Simulation summary

[PBE+D4] hexagonal LaCu2(11-20) surface [P6/mmm, #191], thickness t = 8.5 Å: average DOS within approximately ±0.2 eV of the Fermi level = 0.827 states/eV per atom